Compound	Case	Theory	Remark	Nuclear quadrupole interaction constant C_Q(¹¹⁵In) [MHz]
amorphous InZnO_x (In/Zn = 1/2)	In atom (bonded to 5 O; to 6 O without the defect; 2.88 Å from the defect) at an O vacancy holding one H (charge +1; as H on metal; the missing O was bonded to 4 In; nearest metals In at 1.9 Å, In at 2.2 Å, In at 2.5 Å, Zn at 2.9 Å and In at 2.9 Å)	LAK on r2SCAN geometries	such values missed their lab check, which had only other elements; a learned potential made the glass	227